Simulation summary

formula, space group, case, theory, remark, result
RuNiAl2, P4mm, +1% uniaxial strain along [001], SevenNet-l3i5 (machine-learned potential), -, total energy per atom referenced to zero strain 0.607 meV per atom; stress along the uniaxial loading direction (positive for tension) 1.481 GPa
TiMoN2, P3m1, -, PET-OMat-S (machine-learned potential), -, frequency of the lowest Γ-point optical mode (negative values denote imaginary frequencies) 121.7 cm⁻¹
BaSn3O4, -, ultrathin sheet, SevenNet-l3i5 (machine-learned potential), -, E_form -1.59 eV per atom
Ba3SrMo4O16, P1, +0.75% biaxial strain in the (010) plane, r2SCAN, doubtful, reciprocal of the direction-averaged inverse hole effective mass 3.271 m₀